First-principles data

## a-InGaZnO4 at a low density of 5.53 g/cm³, O vacancy holding one H (charge 0; with one electron trapped on metals)
LAK on r2SCAN geometries results
remark: not checked against measurements; a learned potential made the glass; such forms are almost never the stable ones; most sites may ionize in a larger cell; some sites aren't minima in HSE06
total In, Ga and H hyperfine broadening of the ESR signal (1σ), average of 26 sites: 428.8 mT
lowest root-mean-square width of the overall ESR hyperfine envelope from In, Ga and H nuclei among 26 sites: 57.4 mT
total In, Ga and H hyperfine broadening of the ESR signal (1σ), highest of 26 sites: 934.0 mT
site-to-site scatter (1σ, 26 sites) in the standard deviation of the entire EPR pattern arising from In, Ga and H hyperfine interactions: 231.3 mT

## amorphous GaZnO_x (Ga/Zn = 5/1), O vacancy holding one H (charge 0; as H on metal; the missing O was bonded to 3 Ga; nearest metals Ga at 1.5 Å, Ga at 2.9 Å, Ga at 3.1 Å, Ga at 3.2 Å and Ga at 3.3 Å)
HSE06 on r2SCAN geometries results
remark: not checked against measurements; a learned potential made the glass; this form is never the stable one in HSE06
standard deviation of the full EPR spectrum due to In, Ga and H hyperfine splittings: 71.5 mT
standard deviation of the complete electron paramagnetic resonance line shape from hyperfine coupling to all indium, gallium and hydrogen nuclei but the single largest contributor: 26.7 mT
spin PR (fraction of the ~170-atom supercell): 0.039